Computed values

MS0 run on TeO3 (R-3c), (10-10) surface, 7.2 Å film finished: computed smallest valence-to-conduction band gap at the same k-point = 1.391 eV